Formula & Symmetry & System & Functional & Remark & Equilibrium E_a for V-vacancy-assisted diffusion from the ground-state site, V-rich [eV] & Activation energy for N-vacancy-mediated diffusion at equilibrium under V-rich conditions, referenced to the most stable site [eV] & Activation energy for V-vacancy-mediated diffusion at equilibrium under N-rich conditions, referenced to the most stable site [eV] & N-rich equilibrium activation enthalpy of diffusion via V_N, with its most stable site as the zero of energy [eV] \\
\hline
hexagonal VN (vanadium(III) nitride) & P-6m2 & Au impurity, chemical potentials bounded by the elemental phases or spontaneous vacancy formation, competing compounds not considered & PBEsol on r2SCAN geometries & the same calculation in r2SCAN missed its lab check; this route is in doubt & 7.27 & 5.34 & 4.52 & 13.61 \\